Simulation summary

Compound & System & Method & Remark & Dopant segregation energy from the center of the film (negative when segregation is favored) [eV per Ti] \\
\hline
a free-standing (010) film of 6 cation layers cut from polar orthorhombic (Pca21) ZrO2 & polar axis c, 2×1 cell, bare, doped with 1 Ti for Zr per 54 Å² cell, dopants in the outermost cation layer & r2SCAN+rVV10 & this method missed its lab check & -0.496 \\